zinc blende gallium antimonide, vacancy on the Sb sublattice neighboring Si at the Sb position (VSb–SiSb), charge 0, C1 symmetry, local vibrational mode: the highest of 3 by PBEsol at r2SCAN's lattice -> harmonic wavenumber (64-site cell, one k-point) 366 cm-1
wurtzite aluminum nitride, interstitial N neighboring Ge at the Al position (N$_{i}$–Ge$_{Al}$), charge +1, Cs symmetry, local vibrational mode: the only one, mainly a stretch of N-N by RPBE at r2SCAN's lattice -> harmonic wavenumber 1251 cm-1
α-cristobalite SiO$_2$(101) at a coverage of 4.9 NH$_2$ nm⁻², band of the Si-N stretch of NH2 bonded to Si (one mode per cell) at the reacting site after the step N-H* + Hf(NEtMe)4 → N-Hf(NEtMe)3* + HNEtMe, computational cell 1.6 nm² in area by GGA-PBEsol (remark: such values missed their lab check in r2SCAN+rVV10; one of several forms of this termination; the product may have lower forms) -> harmonic wavenumber 902 cm-1
hydroxylated (0001)-oriented wurtzite ZnO surface with 5.6 × 10¹⁴ bridging OH/cm², band of the O-H stretch of OH bonded to Zn (one mode per cell) at the reacting site after the step O-H* + HfCl4 → O-HfCl3* + HCl, computational cell 1.1 nm² in area by rev-vdW-DF2 (remark: such values missed their lab check in r2SCAN+rVV10; the slab has an unscreened polarization field; the product may have lower forms) -> harmonic wavenumber 3681 cm-1